Calculated properties

## Zn2SiO4 [I-42d], Ca substituting for Zn, 1 in 8
PET-OMAD-S (machine-learned potential) results
substitution energy: -3.23 eV

## Ir7Ni [Fm-3m, cubic], Pt incorporated on the Ni sublattice, site fraction 1/4
DFT-PBEsol results
substitution energy: 0.05 eV

## Cu2HgSeSiTe3 [Cm, monoclinic], Zn incorporated on the Hg sublattice, site fraction 1/4
DFT-r2SCAN results
substitution energy: -0.64 eV

## inverse spinel Co2NiO4 [Imma, orthorhombic], Mn incorporated on the Co sublattice (6-fold site), site fraction 1/8
DFT-r2SCAN results
substitution energy: -2.09 eV

## Sn2Te3 [R-3m, rhombohedral], Br incorporated on the Te sublattice (3-fold site), site fraction 1/21
r2SCAN+rVV10 results
substitution energy: -0.86 eV

## Hf2NbS8Zr [P-3m1, trigonal], Sb incorporated on the S sublattice (site 1 of 4), site fraction 1/24
r2SCAN+D3(BJ) results
substitution energy: 3.54 eV

## Ag4CdGe2S7 [Cc, monoclinic], Se incorporated on the Ge sublattice (site 2 of 2), site fraction 1/4
DFT-HSE06 results
substitution energy: 2.86 eV

## Al9BaNi2 [P6/mmm, hexagonal], Sn incorporated on the Al sublattice (2-fold site), site fraction 1/18
DFT-HSE06 results
substitution energy: 1.30 eV